Compound & Case & Method & Remark & Result \\
\hline
an isolated pair of neutral In and Pt atoms & lowest electronic state found, relative to the separate atoms & scalar-relativistic Hartree-Fock & not checked against measurements; lacks spin-orbit coupling, which matters here & interaction energy (1.8 Å apart) 8.466 eV; interaction energy (2 Å apart) 2.362 eV; interaction energy (2.2 Å apart) 0.005 eV \\
isolated system of one neutral chromium atom and one neutral bismuth atom & lowest electronic state found, relative to the separated-atom limit & scalar-relativistic r²SCAN & not checked against measurements & interaction energy (0.7 Å apart) 800.8 eV; interaction energy (0.8 Å apart) 481.6 eV; interaction energy (0.9 Å apart) 305.0 eV; interaction energy (1 Å apart) 200.3 eV \\
isolated system of one neutral sodium atom and one neutral nickel atom & lowest electronic state found, relative to the separated-atom limit & scalar-relativistic CCSD(T) & not checked against measurements & interaction energy (0.15 Å apart) 10419.3 eV; interaction energy (0.2 Å apart) 5932.5 eV; interaction energy (0.25 Å apart) 3755.1 eV; interaction energy (0.3 Å apart) 2512.7 eV; interaction energy (0.35 Å apart) 1685.0 eV; interaction energy (0.4 Å apart) 1160.1 eV \\
isolated system of one neutral nickel atom and one neutral technetium atom & lowest electronic state found, relative to the separated-atom limit & scalar-relativistic CCSD(T) & not checked against measurements & interaction energy (0.3 Å apart) 7749.6 eV; interaction energy (0.35 Å apart) 5203.9 eV; interaction energy (0.4 Å apart) 3611.1 eV; interaction energy (0.45 Å apart) 2571.9 eV; interaction energy (0.5 Å apart) 1885.9 eV; interaction energy (0.6 Å apart) 1017.6 eV \\
single gas-phase pair of neutral P atoms & lowest electronic state found, relative to the separated-atom limit & scalar-relativistic r²SCAN & not checked against measurements & interaction energy (1.5 Å apart) 0.484 eV; interaction energy (1.6 Å apart) -2.399 eV; interaction energy (1.8 Å apart) -4.719 eV \\
an isolated pair of neutral Rb and Mo atoms & lowest electronic state found, relative to the separate atoms & scalar-relativistic Hartree-Fock & not checked against measurements & interaction energy (1.4 Å apart) 44.06 eV; interaction energy (1.5 Å apart) 31.16 eV; interaction energy (1.6 Å apart) 22.05 eV; interaction energy (1.8 Å apart) 11.55 eV; interaction energy (2 Å apart) 6.480 eV; interaction energy (2.2 Å apart) 3.833 eV \\
an isolated pair of neutral Rh and Hg atoms & lowest electronic state found, relative to the separate atoms & scalar-relativistic PBE0 & not checked against measurements & interaction energy (0.9 Å apart) 453.8 eV; interaction energy (1 Å apart) 284.4 eV; interaction energy (1.1 Å apart) 183.6 eV; interaction energy (1.2 Å apart) 119.8 eV; interaction energy (1.3 Å apart) 78.59 eV; interaction energy (1.4 Å apart) 51.50 eV \\
isolated system of one neutral selenium atom and one neutral tin atom & lowest electronic state found, relative to the separated-atom limit & scalar-relativistic r²SCAN & not checked against measurements & interaction energy (0.3 Å apart) 10175.7 eV; interaction energy (0.35 Å apart) 6888.2 eV; interaction energy (0.4 Å apart) 4874.8 eV; interaction energy (0.45 Å apart) 3432.6 eV; interaction energy (0.5 Å apart) 2469.6 eV; interaction energy (0.6 Å apart) 1388.5 eV \\
isolated system of one neutral calcium atom and one neutral lead atom & lowest electronic state found, relative to the separated-atom limit & scalar-relativistic r²SCAN & not checked against measurements & interaction energy (0.7 Å apart) 752.0 eV; interaction energy (0.8 Å apart) 458.3 eV; interaction energy (0.9 Å apart) 292.1 eV \\
isolated system of one neutral fluorine atom and one neutral osmium atom & lowest electronic state found, relative to the separated-atom limit & scalar-relativistic CCSD(T) & not checked against measurements & interaction energy (0.25 Å apart) 6546.2 eV; interaction energy (0.3 Å apart) 4217.6 eV; interaction energy (0.6 Å apart) 539.1 eV; interaction energy (0.7 Å apart) 296.7 eV \\
isolated system of one neutral aluminum atom and one neutral iridium atom & lowest electronic state found, relative to the separated-atom limit & scalar-relativistic LDA & not checked against measurements & interaction energy (0.6 Å apart) 790.5 eV; interaction energy (0.7 Å apart) 464.7 eV; interaction energy (0.8 Å apart) 284.2 eV \\
isolated system of one neutral sodium atom and one neutral tantalum atom & lowest electronic state found, relative to the separated-atom limit & scalar-relativistic LDA & not checked against measurements; lacks spin-orbit coupling, which matters here & interaction energy (0.9 Å apart) 137.0 eV; interaction energy (1 Å apart) 89.58 eV; interaction energy (1.1 Å apart) 59.50 eV; interaction energy (1.2 Å apart) 39.32 eV; interaction energy (1.3 Å apart) 25.54 eV; interaction energy (1.4 Å apart) 16.69 eV \\
isolated system of one neutral beryllium atom and one neutral chromium atom & lowest electronic state found, relative to the separated-atom limit & scalar-relativistic MP2 & not checked against measurements & interaction energy (1.3 Å apart) 6.897 eV; interaction energy (1.4 Å apart) 5.283 eV; interaction energy (1.5 Å apart) 4.120 eV; interaction energy (1.6 Å apart) 2.701 eV; interaction energy (1.8 Å apart) 0.885 eV; interaction energy (2 Å apart) 0.012 eV \\
isolated system of one neutral nitrogen atom and one neutral niobium atom & lowest electronic state found, relative to the separated-atom limit & scalar-relativistic PBE0 & not checked against measurements & interaction energy (0.45 Å apart) 813.4 eV; interaction energy (0.5 Å apart) 604.3 eV; interaction energy (0.6 Å apart) 347.1 eV; interaction energy (0.7 Å apart) 199.8 eV; interaction energy (0.8 Å apart) 112.3 eV; interaction energy (0.9 Å apart) 61.40 eV \\
isolated system of one neutral cesium atom and one neutral platinum atom & lowest electronic state found, relative to the separated-atom limit & scalar-relativistic PBE0 & not checked against measurements; lacks spin-orbit coupling, which matters here & interaction energy (2 Å apart) 0.408 eV; interaction energy (2.2 Å apart) -1.711 eV; interaction energy (2.4 Å apart) -2.321 eV \\
isolated system of one neutral carbon atom and one neutral oxygen atom & lowest electronic state found, relative to the separated-atom limit & scalar-relativistic Hartree-Fock & not checked against measurements & interaction energy (0.6 Å apart) 65.92 eV; interaction energy (0.7 Å apart) 26.77 eV; interaction energy (0.8 Å apart) 6.873 eV; interaction energy (0.9 Å apart) -2.660 eV; interaction energy (1 Å apart) -6.616 eV \\
an isolated pair of neutral Cd and Ir atoms & lowest electronic state found, relative to the separate atoms & scalar-relativistic PBE0 & not checked against measurements; lacks spin-orbit coupling, which matters here & interaction energy (1.1 Å apart) 180.8 eV; interaction energy (1.2 Å apart) 117.2 eV; interaction energy (1.3 Å apart) 76.17 eV; interaction energy (1.4 Å apart) 49.58 eV; interaction energy (1.5 Å apart) 32.30 eV; interaction energy (1.6 Å apart) 20.95 eV \\
isolated system of one neutral palladium atom and one neutral cadmium atom & lowest electronic state found, relative to the separated-atom limit & scalar-relativistic Hartree-Fock & not checked against measurements & interaction energy (0.35 Å apart) 8618.6 eV; interaction energy (0.4 Å apart) 5924.2 eV; interaction energy (0.45 Å apart) 4260.7 eV; interaction energy (0.5 Å apart) 3163.2 eV; interaction energy (0.6 Å apart) 1809.3 eV; interaction energy (0.7 Å apart) 1032.5 eV \\
isolated system of one neutral fluorine atom and one neutral magnesium atom & lowest electronic state found, relative to the separated-atom limit & scalar-relativistic MP2 & not checked against measurements & interaction energy (0.9 Å apart) 46.52 eV; interaction energy (1 Å apart) 26.03 eV; interaction energy (1.1 Å apart) 12.90 eV; interaction energy (1.2 Å apart) 4.964 eV; interaction energy (1.3 Å apart) 0.270 eV; interaction energy (1.4 Å apart) -2.432 eV \\
isolated system of one neutral silicon atom and one neutral argon atom & lowest electronic state found, relative to the separated-atom limit & scalar-relativistic CCSD(T) & not checked against measurements & interaction energy (2.8 Å apart) 0.038 eV \\
an isolated pair of neutral Be and Ni atoms & lowest electronic state found, relative to the separate atoms & scalar-relativistic LDA & not checked against measurements & interaction energy (0.35 Å apart) 632.6 eV; interaction energy (0.4 Å apart) 448.2 eV; interaction energy (0.45 Å apart) 327.1 eV; interaction energy (0.5 Å apart) 242.3 eV; interaction energy (0.6 Å apart) 133.7 eV; interaction energy (0.7 Å apart) 73.54 eV \\
isolated system of one neutral lanthanum atom and one neutral thallium atom & lowest electronic state found, relative to the separated-atom limit & scalar-relativistic r²SCAN & not checked against measurements; r2SCAN's free La atom has a configuration that isn't the lowest in CCSD(T); lacks spin-orbit coupling, which matters here & interaction energy (2 Å apart) 7.221 eV; interaction energy (2.2 Å apart) 2.773 eV; interaction energy (2.4 Å apart) 0.495 eV; interaction energy (2.6 Å apart) -0.783 eV; interaction energy (2.8 Å apart) -1.379 eV \\
isolated system of one neutral carbon atom and one neutral thallium atom & lowest electronic state found, relative to the separated-atom limit & scalar-relativistic MP2 & not checked against measurements; lacks spin-orbit coupling, which matters here & interaction energy (0.8 Å apart) 153.5 eV; interaction energy (0.9 Å apart) 93.84 eV; interaction energy (1 Å apart) 58.34 eV; interaction energy (1.1 Å apart) 36.35 eV; interaction energy (1.2 Å apart) 22.34 eV; interaction energy (1.3 Å apart) 13.32 eV \\
an isolated pair of neutral P and Zr atoms & lowest electronic state found, relative to the separate atoms & scalar-relativistic CCSD(T) & not checked against measurements & interaction energy (1.2 Å apart) 46.97 eV; interaction energy (1.3 Å apart) 30.17 eV; interaction energy (1.4 Å apart) 18.93 eV; interaction energy (1.5 Å apart) 11.11 eV; interaction energy (1.6 Å apart) 5.708 eV; interaction energy (1.8 Å apart) -0.587 eV \\